DFT results

An O atom (neighbours Ga at 1.85 Å (which has 4 O), Zn at 1.93 Å (4 O), Zn at 1.98 Å (4 O); 2.48 Å from the defect) at an O vacancy holding one H (charge -1; as H on metal; the missing O was bonded to 2 In and 1 Ga; nearest metals In at 1.9 Å, Ga at 1.9 Å, In at 2.4 Å, Zn at 2.6 Å and Zn at 3.3 Å) in amorphous In-Ga-Zn oxide (In:Ga:Zn = 2:1:3) was studied in HSE06 on r2SCAN geometries (remark: such values missed their lab check; a learned potential made the glass; it may ionize in a larger cell; metals trap two of the electrons, and in HSE06 such forms are almost never as stable as charge +1), where its ¹⁷O quadrupole coupling C_Q (eQV_zz/h) equals 4.93 MHz and its quadrupolar asymmetry equals 0.75.

An O atom (bonded to 1 In and 3 Ga; to 1 In and 2 Ga without the defect; 3.77 Å from the defect) at an O vacancy (charge +2; the missing O was bonded to 2 In and 2 Ga; nearest metals In at 1.8 Å, Ga at 2.1 Å, In at 2.2 Å, Ga at 2.6 Å and Ga at 3.4 Å) in non-crystalline In-Ga oxide of metal composition In:Ga = 2:1 was studied in LAK on r2SCAN geometries (remark: such values missed their lab check; a learned potential made the glass; includes a lasting rearrangement of the glass), where its ¹⁷O quadrupole coupling C_Q (eQV_zz/h) equals 2.77 MHz.

An O atom (bonded to 1 In, 1 Ga and 1 Zn; 3.83 Å from the defect) at an O vacancy (charge +2; the missing O was bonded to 2 In and 2 Zn; nearest metals Zn at 2.1 Å, In at 2.2 Å, In at 2.6 Å, Zn at 2.8 Å and Zn at 3.1 Å) in amorphous In-Ga-Zn oxide (In:Ga:Zn = 5:1:6) was studied in HSE06 on r2SCAN geometries (remark: such values missed their lab check; a learned potential made the glass), where its ¹⁷O quadrupole coupling C_Q (eQV_zz/h) equals 5.25 MHz.

An O atom (bonded to 4 In; 2.98 Å from the defect) at an O vacancy holding one H (charge +1; as H on metal; the missing O was bonded to 4 In; nearest metals In at 2.2 Å, In at 2.4 Å, In at 2.6 Å, In at 2.7 Å and Ga at 2.9 Å) in non-crystalline In-Ga oxide of metal composition In:Ga = 3:1 was studied in HSE06 on r2SCAN geometries (remark: such values missed their lab check; a learned potential made the glass), where its ¹⁷O quadrupole coupling C_Q (eQV_zz/h) equals 2.61 MHz.

An O atom (bonded to 4 Ga; to 3 Ga without the defect; 2.31 Å from the defect) at interstitial H (charge -1; as H on metal; nearest metals Ga at 1.5 Å, Ga at 1.9 Å, Ga at 2.8 Å, In at 3.0 Å and Ga at 3.1 Å) in non-crystalline In-Ga oxide of metal composition In:Ga = 1:2 was studied in LAK on r2SCAN geometries (remark: such values missed their lab check; a learned potential made the glass; usually not the lowest form at this charge), where its ¹⁷O quadrupole coupling C_Q (eQV_zz/h) equals 4.11 MHz.

An O atom (bonded to 2 Ga and 1 Zn; 2.82 Å from the defect) at interstitial H (charge +1; as a hydroxyl; nearest metals Ga at 2.5 Å, In at 2.6 Å, In at 2.8 Å, In at 3.1 Å and In at 3.3 Å) in amorphous 3:2:1 indium-gallium-zinc oxide was studied in HSE06 on r2SCAN geometries (remark: such values missed their lab check; a learned potential made the glass), where its ¹⁷O quadrupole coupling C_Q (eQV_zz/h) equals 5.87 MHz.

Within r2SCAN, an O atom (bonded to 2 In and 2 Ga; 3.48 Å from the defect) at interstitial H (charge -1; as a hydroxyl; nearest metals Ga at 2.5 Å, Ga at 2.5 Å, Ga at 2.8 Å, In at 2.8 Å and In at 3.0 Å) in amorphous 1:2:1 indium-gallium-zinc oxide (remark: such values missed their lab check; a learned potential made the glass; it may ionize in a larger cell; metals trap two of the electrons, and in HSE06 such forms are almost never as stable as charge +1; includes a lasting rearrangement of the glass) is found to have a ¹⁷O quadrupole coupling C_Q (eQV_zz/h) of 1.09 MHz and a quadrupolar asymmetry of 0.44.

An O atom (bonded to 3 Ga at 1.83 to 1.89 Å) in non-crystalline Ga-Zn oxide of metal composition Ga:Zn = 2:1 (pristine, quenched model 6) was studied in r2SCAN with semicore states (remark: such values missed their lab check; a learned potential made the glass), where its ¹⁷O quadrupole coupling C_Q (eQV_zz/h) equals 4.75 MHz.

An O atom (bonded to 5 Zn; 2.96 Å from the defect) at interstitial H (charge -1; as H on metal; nearest metals Zn at 1.5 Å, Zn at 1.8 Å, Zn at 2.1 Å, Zn at 2.7 Å and Zn at 3.1 Å) in non-crystalline In-Zn oxide of metal composition In:Zn = 1:3 was studied in HSE06 on r2SCAN geometries (remark: such values missed their lab check; a learned potential made the glass; usually not the lowest form at this charge), where its ¹⁷O quadrupole coupling C_Q (eQV_zz/h) equals 1.87 MHz.

An O atom (bonded to 2 In and 2 Zn; 3.14 Å from the defect) at an O vacancy holding two H (charge 0; as two H on metals; the missing O was bonded to 3 In; nearest metals In at 1.9 Å, In at 2.3 Å, In at 2.4 Å, Zn at 3.2 Å and Zn at 3.3 Å) in non-crystalline In-Zn oxide of metal composition In:Zn = 1:1 was studied in LAK on r2SCAN geometries (remark: such values missed their lab check; a learned potential made the glass; includes a lasting rearrangement of the glass), where its ¹⁷O quadrupole coupling C_Q (eQV_zz/h) equals 1.43 MHz.

Within r2SCAN, an O atom (bonded to 4 In; 3.48 Å from the defect) at interstitial H (charge -1; as a hydroxyl; nearest metals In at 2.6 Å, In at 2.6 Å, In at 2.7 Å, In at 2.8 Å and In at 3.1 Å) in amorphous In-Ga-Zn oxide (In:Ga:Zn = 10:1:1) (remark: such values missed their lab check; a learned potential made the glass; it may ionize in a larger cell; metals trap two of the electrons, and in HSE06 such forms are almost never as stable as charge +1) is found to have a ¹⁷O quadrupole coupling C_Q (eQV_zz/h) of 1.67 MHz and a quadrupolar asymmetry of 0.46.

An O atom (bonded to 2 In, 1 Ga and 1 Zn; 2.77 Å from the defect) at an O vacancy with one H 3.7 Å away (charge -1; as H on metal; the missing O was bonded to 1 In, 1 Ga and 2 Zn; the metals nearest to the vacant site are Zn at 1.6 Å, In at 2.0 Å, In at 2.2 Å, Zn at 2.3 Å and Ga at 3.0 Å) in amorphous 4:2:3 indium-gallium-zinc oxide was studied in r2SCAN (remark: such values missed their lab check; a learned potential made the glass; it may ionize in a larger cell; metals trap two of the electrons, and in HSE06 such forms are almost never as stable as charge +1), where its ¹⁷O quadrupole coupling C_Q (eQV_zz/h) equals 1.90 MHz and its quadrupolar asymmetry equals 0.63.

Within r2SCAN, an O atom (bonded to 3 Ga and 1 Zn; 3.73 Å from the defect) at an O vacancy holding one H (charge +1; as H on metal; the missing O was bonded to 3 Ga; nearest metals Ga at 1.7 Å, Ga at 2.3 Å, Ga at 2.5 Å, Ga at 2.9 Å and Ga at 3.3 Å) in non-crystalline Ga-Zn oxide of metal composition Ga:Zn = 5:1 (remark: such values missed their lab check; a learned potential made the glass) is found to have a ¹⁷O quadrupole coupling C_Q (eQV_zz/h) of 3.21 MHz and a quadrupolar asymmetry of 0.32.

Within LAK on r2SCAN geometries, an O atom (bonded to 3 In and 1 Zn at 2.15 to 2.22 Å) in non-crystalline In-Zn oxide of metal composition In:Zn = 5:1 (pristine, quenched model 6) (remark: such values missed their lab check; a learned potential made the glass) is found to have a ¹⁷O quadrupole coupling C_Q (eQV_zz/h) of 0.98 MHz.

Within HSE06 on r2SCAN geometries, an O atom (bonded to 1 Ga and 2 Zn; 2.86 Å from the defect) at an O vacancy holding one H (charge +1; as H on metal; the missing O was bonded to 2 Ga and 1 Zn; nearest metals Ga at 1.8 Å, Zn at 2.1 Å, Ga at 2.8 Å, Zn at 2.9 Å and Ga at 3.2 Å) in non-crystalline Ga-Zn oxide of metal composition Ga:Zn = 1:1 (remark: such values missed their lab check; a learned potential made the glass) is found to have a ¹⁷O quadrupole coupling C_Q (eQV_zz/h) of 4.76 MHz.

Within r2SCAN, an O atom (bonded to 1 In and 2 Ga; 3.33 Å from the defect) at an O vacancy (charge 0; the missing O was bonded to 1 In and 2 Ga; nearest metals Ga at 1.4 Å, In at 1.7 Å, Ga at 2.6 Å, Ga at 3.5 Å and Ga at 3.5 Å) in non-crystalline In-Ga oxide of metal composition In:Ga = 1:5 (remark: such values missed their lab check; a learned potential made the glass; includes a lasting rearrangement of the glass) is found to have a ¹⁷O quadrupole coupling C_Q (eQV_zz/h) of 5.95 MHz and a quadrupolar asymmetry of 0.21.

An O atom (bonded to 3 In and 1 Zn; 2.79 Å from the defect) at two interstitial H from a split H2 (charge 0; as one H on metal and a hydroxyl; the metals nearest to either H are Zn at 1.6 Å, Zn at 2.4 Å, In at 2.5 Å, Zn at 2.6 Å and In at 2.7 Å) in non-crystalline In-Zn oxide of metal composition In:Zn = 2:1 was studied in HSE06 on r2SCAN geometries (remark: such values missed their lab check; a learned potential made the glass), where its ¹⁷O quadrupole coupling C_Q (eQV_zz/h) equals 3.97 MHz.

Within r2SCAN with semicore states, an O atom (bonded to 4 Ga at 1.84 to 2.10 Å) in amorphous Ga2O3 (pristine, quenched model 6) (remark: such values missed their lab check; a learned potential made the glass) is found to have a ¹⁷O quadrupole coupling C_Q (eQV_zz/h) of -2.92 MHz.

Within r2SCAN, an O atom (bonded to 3 In and 1 Ga; 2.92 Å from the defect) at interstitial H (charge -1; as H on metal; nearest metals Ga at 1.8 Å, In at 2.1 Å, In at 2.3 Å, In at 3.0 Å and Ga at 3.3 Å) in non-crystalline In-Ga oxide of metal composition In:Ga = 1:1 (remark: such values missed their lab check; a learned potential made the glass; usually not the lowest form at this charge) is found to have a ¹⁷O quadrupole coupling C_Q (eQV_zz/h) of 2.04 MHz and a quadrupolar asymmetry of 0.58.

An O atom (bonded to 3 In; to 4 In without the defect; 3.41 Å from the defect) at an O vacancy (charge 0; the missing O was bonded to 1 In and 2 Ga; nearest metals Ga at 1.6 Å, In at 1.7 Å, Ga at 2.8 Å, Ga at 3.2 Å and Ga at 3.6 Å) in amorphous 2:3:1 indium-gallium-zinc oxide was studied in r2SCAN (remark: such values missed their lab check; a learned potential made the glass; includes a lasting rearrangement of the glass), where its ¹⁷O quadrupole coupling C_Q (eQV_zz/h) equals 1.91 MHz and its quadrupolar asymmetry equals 0.62.

Within r2SCAN with semicore states, an O atom (bonded to 1 Ga and 2 Zn at 1.85 to 1.91 Å) in non-crystalline Ga-Zn oxide of metal composition Ga:Zn = 1:2 (pristine, quenched model 4) (remark: such values missed their lab check; a learned potential made the glass) is found to have a ¹⁷O quadrupole coupling C_Q (eQV_zz/h) of 4.87 MHz.

An O atom (bonded to 1 In and 2 Ga at 1.81 to 2.20 Å) in amorphous 1:4:1 indium-gallium-zinc oxide (pristine, quenched model 4) was studied in LAK on r2SCAN geometries (remark: such values missed their lab check; a learned potential made the glass; the sign means little, as η is near 1), where its ¹⁷O quadrupole coupling C_Q (eQV_zz/h) equals -4.46 MHz.

Within r2SCAN, an O atom (bonded to 1 Ga and 2 Zn; 3.15 Å from the defect) at an O vacancy holding one H (charge +1; as H on metal; the missing O was bonded to 4 Zn; nearest metals Zn at 1.6 Å, Zn at 2.0 Å, Zn at 2.1 Å, Zn at 2.9 Å and Zn at 3.5 Å) in non-crystalline Ga-Zn oxide of metal composition Ga:Zn = 1:5 (remark: such values missed their lab check; a learned potential made the glass) is found to have a ¹⁷O quadrupole coupling C_Q (eQV_zz/h) of 5.12 MHz and a quadrupolar asymmetry of 0.41.

An O atom (of a hydroxyl; neighbours Zn at 1.90 Å (which has 4 O), Zn at 2.21 Å (5 O), In at 2.30 Å (6 O); H at 0.997 Å; 1.0 Å from the defect) at interstitial H (charge -1; as a hydroxyl; nearest metals Zn at 2.3 Å, Zn at 2.4 Å, Ga at 2.6 Å, Zn at 2.6 Å and In at 3.0 Å) in amorphous 1:3:6 indium-gallium-zinc oxide was studied in r2SCAN (remark: such values missed their lab check; a learned potential made the glass; metals trap two of the electrons, and in HSE06 such forms are almost never as stable as charge +1; includes a lasting rearrangement of the glass; the sign means little, as η is near 1), where its ¹⁷O quadrupole coupling C_Q (eQV_zz/h) equals -3.91 MHz and its quadrupolar asymmetry equals 0.95.

An O atom (bonded to 3 In and 1 Zn; to 3 In without the defect; 2.71 Å from the defect) at an O vacancy holding two H (charge 0; as two H on metals; the missing O was bonded to 2 In and 2 Zn; nearest metals Zn at 1.9 Å, In at 2.4 Å, Zn at 2.6 Å, In at 2.8 Å and Zn at 3.0 Å) in non-crystalline In-Zn oxide of metal composition In:Zn = 1:2 was studied in r2SCAN (remark: such values missed their lab check; a learned potential made the glass; the sign means little, as η is near 1), where its ¹⁷O quadrupole coupling C_Q (eQV_zz/h) equals -3.61 MHz and its quadrupolar asymmetry equals 0.94.

An O atom (bonded to 3 In; to 4 In without the defect; 1.58 Å from the defect) at interstitial H (charge -1; as a hydroxyl; nearest metals In at 2.3 Å, Zn at 2.3 Å, Zn at 2.6 Å, In at 2.7 Å and In at 2.8 Å) in amorphous In-Ga-Zn oxide (In:Ga:Zn = 3:1:1) was studied in LAK on r2SCAN geometries (remark: such values missed their lab check; a learned potential made the glass; it may ionize in a larger cell; metals trap two of the electrons, and in HSE06 such forms are almost never as stable as charge +1), where its ¹⁷O quadrupole coupling C_Q (eQV_zz/h) equals 2.77 MHz.